crystal  space group  case  functional  nearest-neighbour Rh–O distance, charge state -5 [Å]  distance of the Rh atom from the lattice site, charge -5 [Å]
HfZrO4  P-1, triclinic  Rh_Hf defect, chemically ordered alloy  DFT (r2SCAN)  2.02  1.54